Simulation summary

Compound, Symmetry, System, expt., Method, Remark, Work function φ [eV]
FeNbSe4, Cm, "sheet, 5 layers", -, PBE+D3(BJ), doubtful, 4.74
trigonal Te, P3121, "(0001) surface, 11.9 Å film", "Te (A8, P3121): work function 4.76 eV (photoelectric)", PBE+SOC, doubtful, 5.25
SnGe₂ (101̄1), P3̄m1, H-terminated 10.5 Å slab, -, PBE, -, 4.19
B2 AgSc (110), Pm3̄m, film thickness 9.6 Å, -, PBEsol, -, 3.66
ordered Zr₀.₅Ti₀.₅Si (010), Pmn2₁, film thickness 13.4 Å, -, r²SCAN+SOC, -, 2.50
RuNiAl₂ (110), P4/mmm, film thickness 6.3 Å, -, PBEsol, -, 4.86
ordered PtGe₀.₅Si₀.₅ (100), Pmma, film thickness 5.0 Å, -, PBE, -, 4.75
NbWS4, -, "Ta substituting for Nb in a sheet, 1 in 6", -, PBEsol, -, 5.90
V₂CO (112̄0), R3̄m, film thickness 5.9 Å, -, PBE, -, 3.86
VWCo₂Si₂ (010), Pmc2₁, film thickness 6.8 Å, -, r²SCAN, -, 4.55
GeSb₂Te₄ (GST124), R3̄m, "(101̄1) face, film thickness 11.0 Å", -, PBEsol, -, 4.40
CaF2-type cobalt disilicide (111), -, film thickness 12.3 Å, CoSi2 (Fm-3m): work function 4.4 eV, PBE, -, 5.00
CuTe (copper monotelluride), -, ultrathin sheet, -, r²SCAN+D4, -, 4.71
HfTa₂C₃ (001), I4/mmm, film thickness 20.2 Å, -, r²SCAN+SOC, -, 3.54
alpha-NiS, P63/mmc, "(11-20) surface, 3.4 Å film", -, PBEsol, -, 5.01
NbMoS4, -, "Bi substituting for Mo in a sheet, under -1% of biaxial strain in its plane, 25% Bi", -, rSCAN, -, 6.05